DFT results

PBEsol run on In₇Ca (space group No. 225) finished: logarithmically averaged phonon energy ħω_log = 7.0 meV, λ_L (clean limit) = 36 nm, ξ_clean = 221 nm, spread of SC gap Δ(k) over the FS = 24 %, product λ⟨ω²⟩ of EPC constant and mean square phonon frequency = 68 meV²